DFT results

RuAl (Pm-3m), rearranged defect that replaces one Al with O / DFT-r2SCAN (remark: it's magnetic in only some functionals) / distance of the O defect from the nearest ideal Al lattice position: 1.49 Å